gaseous CF2=C=CF2, name: tetrafluoroallene
functional: ωB97X-D3(BJ)
net charge on each F atom from Hirshfeld population analysis: -0.04 e
lowest net atomic charge on C from Hirshfeld population analysis: -0.17 e
maximum Hirshfeld partial charge among the C atoms: 0.17 e

aqueous cleavage of the Si-O bond of Si(OH)3-OSi(OH)3 (a cluster model of SiO2) by water (helped by acetic acid), with 3 extra explicit water molecules and 1 M etchant, via an associative route
functional: ωB97M-V/SMD//B3LYP-D4
remark: this method missed its lab check
contribution of the gas-phase electronic energy to Δ‡G at T = 25 °C: 18.9 kJ/mol
continuum solvation contribution to the Gibbs energy of activation at 25 °C: -8.5 kJ/mol
ZPE part of the Gibbs barrier (25 °C): 8.1 kJ/mol
thermal correction to ΔH‡ at 25 °C (ZPE not included): -8.8 kJ/mol
contribution of the entropy of activation to ΔG‡ at 25 °C (−TΔS‡): 74.8 kJ/mol

gas-phase reaction [CaH2]2 → 2 CaH2
functional: PBE0-D3(BJ)
remark: not checked against measurements
Δ_dissH(298 K): 227.7 kJ/mol
entropy of reaction, ΔS_rxn (T = 298 K, P = 1 bar): 158 J/(mol K)

a-InGaZnO (In:Ga:Zn = 10:1:1), O atom (bonded to 3 In; 2.92 Å from the defect) at an O vacancy (charge +2; the missing O was bonded to 4 In; nearest metals In at 2.1 Å, In at 2.4 Å, In at 2.6 Å, In at 2.6 Å and Zn at 3.4 Å)
functional: r²SCAN
remark: such values missed their lab check; a learned potential made the glass
C_Q (e²qQ/h) of ¹⁷O: 4.28 MHz
quadrupolar asymmetry parameter η_Q: 0.10

H2 adsorbed on Ru(0001) precovered with 2.9 tmm per nm², 1.02 nm² cell, tmm: trimethylenemethane
functional: r2SCAN+rVV10//rev-vdW-DF2
remark: the same calculation in rev-vdW-DF2 missed its lab check on clean surfaces; an adsorbed state may be short-lived
binding energy to the surface (negative if bound): -0.43 eV

pair of neutral C and Cu atoms in vacuum, lowest-energy spin-unrestricted solution found
functional: scalar-relativistic r2SCAN
number of unpaired electrons (n_α − n_β) at r = 0.9 Å: 3
number of unpaired electrons (n_α − n_β) at r = 1 Å: 3
number of unpaired electrons (n_α − n_β) at r = 1.1 Å: 3
number of unpaired electrons (n_α − n_β) at r = 1.2 Å: 3
number of unpaired electrons (n_α − n_β) at r = 1.3 Å: 3
number of unpaired electrons (n_α − n_β) at r = 1.4 Å: 3

SiGe:B (F-43m, [B] = 1.5×10²¹ cm⁻³, 6.25% of the Ge sublattice), ordered alloy, neutral dopants in a periodic supercell, undoped r2SCAN lattice parameters, without SOC
functional: HSE06 on r2SCAN geometries
remark: not checked against measurements
band velocity at the Fermi surface normalized to the undoped band's (corrected for the dopant array's band folding): 0.99
band-unfolding weight on the Fermi surface: 97 %
B character of the band at the Fermi surface: 2.6 %
projected weight of the undoped band on the atom to be replaced, at the Fermi surface: 3.7 %

c-Ge (Fd-3m) at a substitutional Tl doping level of 3.4×10²⁰ cm⁻³ (atomic fraction 0.781%), neutral dopants in a periodic supercell, undoped r2SCAN lattice parameters, without SOC, CBM taken at L
functional: r²SCAN
remark: not checked against measurements
height of the zone-center valley above the bottom of the conduction band in the pure host: -0.062 eV
Δ(E_Γ − E_c) of the Γ conduction valley on doping: -0.001 eV
undoped-host conduction valley offset from the CBM at 0.81 along Γ→X: 0.346 eV
doped-minus-undoped energy of the conduction valley at fraction 0.81 along Γ–X, each referenced to its own band edge: 0.000 eV